Computed values

Ge1 O8 Sn2 Ti1 (R3m, No. 160) was studied in MACE-MPA-0 (machine-learned potential), where its volume equals 27 Å3/atom.
A (11$\bar{2}$0)-oriented surface of K1 S2 Y1 (R$\bar{3}$m, No. 166) (6.1 Å thick) was studied in r2SCAN meta-GGA, where its nearest-neighbor distance averaged over all atoms equals 2.776 angstrom, its vertical distance between the film's topmost and bottommost nuclei equals 4.504 angstrom and its minimum interatomic distance equals 2.590 angstrom.
Within r2SCAN meta-GGA, a (110)-oriented surface of Fe5 Ni4 Pt1 (Pmmm, No. 47) (8.4 Å thick) is found to have a density of states within about 0.2 eV of the Fermi energy of 0.722 states/eV per atom, a spin polarisation of the electronic states near the Fermi level of -58.63 % and a largest atomic spin magnetic moment of 3.249 μ_B.
Within PET-OMAD-S (machine-learned potential), a (11$\bar{2}$0)-oriented surface of N2 Nb1 Ta1 (P$\bar{6}$m2, No. 187) (8.9 Å thick) is found to have a specific surface energy of 2.6 J m-2.
SnSi3C2Ge2 (Pm) was studied in r²SCAN+rVV10, where its density of states within about 0.4 eV of the Fermi energy equals 0.177 states/eV per atom.
Within DFT (PBE), Fe2 Ga1 N1 Ni1 (P4/mmm, No. 123) (remark: doubtful) is found to have an energy of mixing ΔE$_{mix}$ (reference states: Fe$_3$GaN and Ni$_3$GaN, both in space group Pm$\bar{3}$m) of -25.37 meV atom⁻¹.
A (100)-oriented surface of Mo1 Si4 W1 (C2/m, No. 12) (3.9 Å thick) was studied in DFT (PBEsol), where its density of states within about 0.2 eV of the Fermi energy equals 1.166 states/eV per atom.
Within DFT (PBEsol), the (110) surface of HfTiGe2Si2 (F222) (4.3 Å film) is found to have a nearest-neighbor distance averaged over all atoms of 2.527 angstrom, a vertical distance between the film's topmost and bottommost nuclei of 3.261 angstrom and a minimum interatomic distance of 2.471 angstrom.
Within DFT (PBE), a (11$\bar{2}$0)-oriented surface of zinc silicon nitride (R$\bar{3}$m, No. 166) (5.7 Å thick) is found to have a nearest-neighbor distance averaged over all atoms of 1.838 angstrom, a vertical distance between the film's topmost and bottommost nuclei of 4.633 angstrom and a minimum interatomic distance of 1.735 angstrom.
A nanosheet of Hf1 S4 Zr1 (C2/m, No. 12) (thickness of 2 layers) was studied in revTPSS, where its electron affinity χ equals 5.3 eV.
Within MACE-MPA-0 (machine-learned potential), a neutral vacant sulfur site ($\mathrm{Va_{S}}$) in shandite-type Ni$_3$Sn$_2$S$_2$ (R$\bar{3}$m, No. 166) (28-atom cell, μ$_i$ = μ$_i$(pure element)) is found to have a formation enthalpy of 1.9 eV.
Within DFT (PBE), a (110)-oriented surface of bcc iron (Im$\bar{3}$m, No. 229) (5.9 Å thick) is found to have a density of states within about 0.2 eV of the Fermi energy of 1.179 states/eV per atom, a spin polarisation of the electronic states near the Fermi level of -10.12 % and a largest atomic spin magnetic moment of 2.518 μ_B.
Al3 Bi1 Sb2 V3 (C2, No. 5) was studied in PET-OMat-S (machine-learned potential), where its modulus of rigidity (Hill average) equals 76.10 GPa, its E$_{VRH}$ equals 187.0 GPa, its maximum zone-centre vibrational frequency of the computational cell equals 321.8 cm^-1 and its energy of mixing ΔE$_{mix}$ (reference states: VAlBi and VAlSb, both in space group P3112) equals 7.551 meV atom⁻¹.
Within DFT (PBEsol), Si8Ge3C (Pm) is found to have a mass density of 3.518 g/cm3, a nearest-neighbor distance averaged over all atoms of 2.231 angstrom, a unit-cell edge length a of 7.706 angstrom, a unit-cell edge length b of 3.420 angstrom, a unit cell dimension c of 8.439 angstrom and a β angle of the conventional unit cell of 105.2 degrees.
Within RPBE, CrAu4 (I4/m) is found to have a total magnetic moment per atom of 0.8 μB/atom.
Within DFT (PBEsol), a neutral vacant scandium site ($\mathrm{Va_{Sc}}$) in Ga1 N4 Sc3 (P$\bar{4}$3m, No. 215) (32-atom host supercell) is found to have a total magnetic moment per cell of 3 μ_B and a largest atomic spin magnetic moment of 0.404 μ_B.